Calculated properties

| crystal | case | method | remark | result |
|---|---|---|---|---|
| single gas-phase pair of neutral Cr and I atoms | lowest electronic state found, head-on collision, by centre-of-mass energy | scalar-relativistic MP2 | not checked against measurements | distance of closest approach r<sub>0</sub> at E = 1 eV 1.914 angstrom; distance of closest approach r<sub>0</sub> at E = 3 eV 1.831 angstrom; distance of closest approach r<sub>0</sub> at E = 10 eV 1.654 angstrom; distance of closest approach r<sub>0</sub> at E = 30 eV 1.420 angstrom; distance of closest approach r<sub>0</sub> at E = 100 eV 1.130 angstrom; distance of closest approach r<sub>0</sub> at E = 300 eV 0.870 angstrom |
| second transition state in the aqueous cleavage of the Si-N bond of Si(NH2)2-NH in the ring Si(NH2)2NH(SiH2NH) (a cluster model of silicon nitride) by water (helped by H3PO4) | 3 further explicit waters, etchant at 1 mol/L, associative path; at this point: 2 H transfers | ωB97M-V/SMD//B3LYP-D4 | - | Si–N(leaving group) Wiberg bond index 0.56; central Si atomic charge (IAO) 1.72 e; IAO charge q(N) of the leaving atom -1.12 e |
| OH-terminated amorphous TiO<sub>2</sub> (4.1 OH nm⁻²) | reaction [C4H9S]* + Ti(NMe2)4 → NMe2* + [C4H9S]Ti(NMe2)3 (Ti(NMe2)4 = tetrakis(dimethylamido)titanium) at a full inhibitor layer of butanethiol (bound by BuSH + OH* → C4H9S* + H2O; 2.7 per nm²), 1.46 nm² cell, gas at 10 Pa | transition-state theory on HSE06-D3(BJ)//r²SCAN+rVV10 | not checked against measurements; no saddle was found; one patch of a glass that a learned potential made; the products lie above the transition state; with estimated vibrations | log10 of the fraction of impinging molecules that react at 250 °C -4.1 |
| *CH<sub>3</sub>CH(CH<sub>3</sub>)OH → *CH<sub>3</sub>C(CH<sub>3</sub>)OH + *H over Ru(0001) | - | RPBE//rev-vdW-DF2 | not checked against measurements | energy of reaction with all species adsorbed separately 0.33 eV |
| melt-quenched amorphous InGaZnO<sub>4</sub> (quench rate 3 K/ps) | O atom (bonded to 1 In, 1 Ga and 1 Zn; to 1 In, 1 Ga and 2 Zn without the defect; 2.69 Å from the defect) at an O vacancy (charge +2; the missing O was bonded to 1 In, 1 Ga and 1 Zn; nearest metals Zn at 2.3 Å, Zn at 2.8 Å, Ga at 3.0 Å, Ga at 3.0 Å and In at 3.2 Å) | LAK on r²SCAN geometries | such values missed their lab check; a learned potential made the glass | C_Q(¹⁷O) 4.42 MHz |
| Be-doped m-Hf<sub>0.5</sub>Zr<sub>0.5</sub>O<sub>2</sub> (P21/c), 3.12 cat% Be, with 1.56% compensating O vacancies | stress-free, one quasi-random Zr16Hf15BeO63 cell | r²SCAN+rVV10 | - | average transverse effective charge Z*<sub>T</sub> of Be 2.03 e; average transverse effective charge Z*<sub>T</sub> of Hf 5.16 e; average transverse effective charge Z*<sub>T</sub> of Zr 5.22 e; average transverse effective charge Z*<sub>T</sub> of O -2.59 e |
| N in place of one Ru atom 1.3 Å below the Al-terminated RuAl(100) surface | N relaxes off the site | rev-vdW-DF2 | - | h_N above the clean-surface top atomic plane 0.60 angstrom; shift of N from its lattice site 1.85 angstrom; distance between N and the closest Al atom 1.97 angstrom; QTAIM charge of N -2.34 e; maximum displacement of the host atoms 0.28 angstrom |
| monoclinic HfO<sub>2</sub> | F<sub>i</sub>–Si<sub>Hf</sub> pair, charge -1, atom: F with 1 Si at 1.54 Å, part of the defect | r²SCAN ΔSCF | such values missed their lab check, which had only other elements | F 1s core-level shift with respect to F_O in the +1 charge state -0.84 eV; initial-state contribution to the F 1s core-level shift relative to substitutional F on the O site in charge state +1 -1.53 eV; core-hole screening contribution to the F 1s binding-energy shift with respect to substitutional F_O with charge +1 0.69 eV |
| *CH<sub>3</sub>CH<sub>2</sub>CH<sub>3</sub> → *CH<sub>3</sub>CH<sub>2</sub>CH<sub>2</sub> + *H on NiSi<sub>2</sub>(111) (Si-terminated) | - | optB88-vdW//rev-vdW-DF2 | the same calculation in rev-vdW-DF2 missed its lab check | activation barrier relative to the adsorbed reactant 1.67 eV; saddle-point energy with respect to the gaseous reactant 1.30 eV |
| amorphous form of Ga<sub>2</sub>O<sub>3</sub> | Ga atom (neighbours O at 1.82, 1.90, 1.92 and 1.96 Å; H at 1.75 Å; nearest metal Ga at 2.86 Å; 1.75 Å from the defect) at interstitial H (charge 0; as H on metal; nearest metals Ga at 1.8 Å, Ga at 2.2 Å, Ga at 2.6 Å, Ga at 2.8 Å and Ga at 3.4 Å) | LAK on r²SCAN geometries | a learned potential made the glass; the isotropic part lacks core polarization; this form is never the stable one in HSE06 | Fermi contact term of the ⁶⁹Ga nucleus -216 MHz; ⁶⁹Ga principal HFCC (smallest in magnitude) -174 MHz; ⁶⁹Ga hyperfine tensor eigenvalue of second-largest magnitude -236 MHz; largest-magnitude principal component of the gallium-69 hyperfine interaction -240 MHz |
| gaseous Cu(acac)(C2H4) | name: (acetylacetonato)(ethylene)copper | binary-encounter-Bethe (BEB) theory on Hartree-Fock orbitals with an ωB97M-V threshold | not checked against measurements; Hartree-Fock's electronic state may differ from DFT's | maximum total ionisation cross section by electron impact 20.6 Å²; electron impact energy at maximum σ<sub>ion</sub> 93 eV |
| reactant complex of the gas-phase protolysis Co(tmeda)Cl2 + CH3OH → Co(tmeda)(CH3O)Cl + HCl | quartet; tmeda: tetramethylethylenediamine | PBE0-D3(BJ)//ωB97X-D3(BJ) | not checked against measurements | enthalpy at 298 K with respect to the infinitely separated reactants -42.7 kJ mol⁻¹ |
| H_i near the SiO<sub>2</sub>/GaN interfaces (polar faces of GaN) | 2.2 Å into the GaN from interface 2, the N face, (000-1), of GaN against SiO2, bonded to 1 N at charge +1, bonded to 3 Ga at charge -1 | HSE06 | one site in one model | net magnetic moment (spin only) in charge state 0 1 Bohr magnetons; distance from the H atom to its nearest bonded neighbor, Ga, in the 0 charge state 1.948 angstrom; IAO partial charge on H (charge state 0) 0.05 e; Hirshfeld spin on the main spin-bearing atom, H, q = 0 0.33 Bohr magnetons |
| gas-phase reaction [Mg(OSiMe3)2]2 → 2 Mg(OSiMe3)2 | - | a collision-limit estimate on ωB97M(2)//PBE0-D3(BJ) | not checked against measurements | log10 of the upper limit to the high-pressure-limit rate constant (s⁻¹) at 200 °C -9.3; log10 of the upper limit to the high-pressure-limit rate constant (s⁻¹) at 300 °C -4.0; log10 of the upper limit to the high-pressure-limit rate constant (s⁻¹) at 400 °C -0.3 |
| dehydrated a-SiO<sub>2</sub> surface carrying free OH groups (1.4 per nm²) alongside strained, exposed Si atoms | O atom (bonded to H and C, and to Si of the surface) of intact adsorbed MeOH, coverage 0.69 per nm² | PBEsol ΔSCF on r²SCAN+rVV10 geometries | not checked against measurements; one small patch, and a learned potential made the glass; the surface is metastable, as it has a lower form | ΔBE(O 1s) vs. O bonded to H and C in MeOH(g) 2.32 eV |
| wurtzite ZnO with Mg on 75% of the cation sites | stress-free, one quasi-random Mg36Zn12O48 cell, lowest unconstrained path found for polarization reversal in 48 formula units | r²SCAN+rVV10 | not checked against measurements; the path passes a structure below both polar states; its saddle is one of uniform reversal | barrier height for polarization switching 11.7 meV per formula unit |